- tetragonal Nb₂CoCu (#139): DFT (PBEsol) volume per atom 14.1 A^3/atom